{"formula": "EuIPSr", "sg": "C2/m", "xc": "r2SCAN+U, with Eu²⁺ and U = 5 eV", "position of the lowest empty 4f level by r2SCAN+U [eV]": 9.8, "position of the highest filled 4f level by r2SCAN+U [eV]": -0.5}
{"formula": "HgO", "sg": "P4_2/ncm", "case": "gap: HSE06, wavelength: 589, thickness: 500", "xc": "r2SCAN with independent particles and HSE06's gap, at 589 nm", "refractive index at 589 nm, if that lies below the direct gap": 2.37, "birefringence at 589 nm, if that lies below the direct gap": 0.050}
{"formula": "GeLi2O3", "sg": "Aem2", "xc": "DFT (r2SCAN)", "net magnetic moment [μB/atom]": 0.00}
{"formula": "BaCuFeSe3", "sg": "C2/m", "xc": "DFT (r2SCAN)", "density [g/cm³]": 5.46, "energy above competing phases [meV/atom]": -25, "cohesive energy [eV/atom]": 4.09}
{"formula": "BCaCuO4", "sg": "Pmma", "xc": "DFT (r2SCAN)", "volume [Å³/atom]": 11.4}
{"formula": "ClDyO", "sg": "P4/nmm", "xc": "hybrid DFT (HSE06)", "remark": "4f levels left out", "calculated least direct gap [eV]": 6.47}
{"formula": "AgTi6Zn2", "sg": "I4/mmm", "xc": "DFT (r2SCAN)", "formation energy [eV/atom]": -0.14}
{"formula": "Mg2SrTb2", "sg": "I4/mmm", "xc": "DFT-PBE", "bulk modulus [GPa]": 30}
{"formula": "NaBS2O8", "sg": "P2/c", "xc": "r2SCAN+rVV10", "volume [Å³/atom]": 12.4}
{"formula": "CaF7TlZr", "sg": "Cmcm", "xc": "hybrid DFT (HSE06)", "calculated band gap [eV]": 6.71}
{"formula": "BaCu2Si2", "sg": "I4/mmm", "xc": "DFT-PBE", "volume [Å³/atom]": 19.1}
{"formula": "KORb", "sg": "Pnma", "xc": "hybrid DFT (HSE06)", "calculated least direct gap [eV]": 3.75}
{"formula": "Ag2CsP4", "sg": "I4/mmm", "xc": "DFT (r2SCAN)", "density [g/cm³]": 4.82, "energy above competing phases [meV/atom]": 67, "cohesive energy [eV/atom]": 3.07, "states at Fermi level [per eV per atom]": 0.23}
{"formula": "Pt3SiZr2", "sg": "R-3m", "xc": "DFT (r2SCAN)", "formation energy [eV/atom]": -1.00}
{"formula": "As2S2Se", "sg": "Cmc2_1", "xc": "hybrid DFT (HSE06)", "calculated band gap [eV]": 2.16, "measured": "As2S2Se (amorphous): optical gap = 1.79 eV (298 K, glass; edge at 15% transmission, 0.178 cm thick (absorption about 8 cm-1), optical transmission)"}
{"formula": "As4Ra2Rb4Sn", "sg": "Cc", "xc": "r2SCANh", "net magnetic moment [μB/atom]": 0.00}
{"formula": "ClCoSe", "sg": "C2/m", "xc": "r2SCAN+rVV10", "net magnetic moment [μB/atom]": 0.00}
{"formula": "O2H5Br", "sg": "C2/m", "xc": "r2SCAN+rVV10", "net magnetic moment [μB/atom]": 0.00}
{"formula": "CuGeLi", "sg": "P-6m2", "case": "spin-restricted", "xc": "DFT (r2SCAN)", "calculated band gap [eV]": 0.00}
{"formula": "Cs3AuF6", "sg": "C2/m", "xc": "DFT (r2SCAN)", "calculated band gap [eV]": 2.84}
{"formula": "GaN4PZn2", "sg": "Pc", "xc": "r2SCANh", "formation energy [eV/atom]": -0.64}
{"formula": "AlLa2MnO6", "sg": "Pmc2_1", "xc": "r2SCAN+U", "remark": "the magnetic order is undecided", "net magnetic moment [μB/atom]": 0.40}
{"formula": "blue gold (AuIn2)", "xc": "DFT (r2SCAN)", "shear modulus [GPa]": 22, "Young's modulus [GPa]": 59}
{"formula": "Ca2Fe2O5", "sg": "Pmc2_1", "xc": "r2SCAN+U+rVV10", "largest altermagnetic splitting [eV]": 0.11, "mean altermagnetic splitting [eV]": 0.029, "lead of the best altermagnetic order over the best other [meV per magnetic atom]": 31.2}
{"formula": "ReScV", "sg": "Imma", "case": "spin-restricted", "xc": "DFT (r2SCAN)", "calculated band gap [eV]": 0.00}
{"formula": "C2N2PbS2", "sg": "C2/c", "xc": "hybrid DFT (HSE06)", "calculated least direct gap [eV]": 3.53}
{"formula": "Y3Co2Ge3", "sg": "Cmcm", "xc": "DFT (r2SCAN)", "net magnetic moment [μB/atom]": 0.00}
{"formula": "CoO2Rb", "sg": "I-42d", "xc": "hybrid DFT (HSE06)", "formation energy [eV/atom]": -1.41}
{"formula": "Mg2V2O7", "sg": "C2/m", "xc": "DFT (r2SCAN)", "shear modulus [GPa]": 45, "Young's modulus [GPa]": 119}
{"formula": "Tl2SnF6", "sg": "P-3m1", "xc": "hybrid DFT (HSE06)", "net magnetic moment [μB/atom]": 0.00}
{"formula": "TlBeF3", "sg": "Pnma", "xc": "r2SCAN+rVV10", "density [g/cm³]": 6.07, "energy above competing phases [meV/atom]": -8, "cohesive energy [eV/atom]": 4.70}
{"formula": "ordered CdTe0.5Se0.5", "sg": "R3m", "xc": "r2SCAN+rVV10", "formation energy [eV/atom]": -0.60}